First-principles data

crystal, symmetry, method, result
Eu2Si2O7, Pnma, HSE, computed band gap 3.37 eV
Li₂CuF₄, No. 91, r2SCAN shifted to the HSE06 gap, refractive index extrapolated to infinite wavelength 1.43; ion-clamped dielectric constant 2.03; index of refraction at 589 nm 1.43; zero-frequency electronic birefringence Δn(0) 0.050; 589 nm birefringence 0.053; Abbe number (νd) 83
KTlTcCl₆, No. 163, r2SCAN+rVV10, computed min. direct gap 2.05 eV; computed Eg^SOC 1.93 eV
ScRu₆Ga₅, No. 65, r²SCAN, electronic DOS at the Fermi energy 0.79 per eV per atom
Au13Zn3, P4mm, r²SCAN, reflectivity at 450 nm 48 %; reflectivity at 550 nm 70 %; reflectivity at 633 nm 87 %; reflectivity at 650 nm 88 %
C₈H₆EuNO₈, No. 2, r2SCAN+rVV10, ΔEf -0.89 eV/atom
Sc₃Ni₄B₄C₃, No. 139, r²SCAN, shear modulus of elasticity 101 GPa; Young's modulus of elasticity 259 GPa; Poisson's ratio σ 0.28; ρ 5.15 g/cm³; B 197 GPa; universal elastic anisotropy index 0.36
In₂PoSe₂, No. 109, r2SCAN+rVV10, ab-plane hole mass 2.2 m₀; hole effective mass along the c axis 1.7 m₀